Compound	Space group	Case	Theory	Cd magnetic moment [μ_B]
cubic nickel	Fm-3m, no. 225	solute element Cd at the (111)-oriented free surface, substitutional Cd on an edge Ni site of the {100}-microfaceted (A) step of unreconstructed (557), terrace width 12.0 Å, Cd spacing 7.3 Å along the step	PBEsol	0.0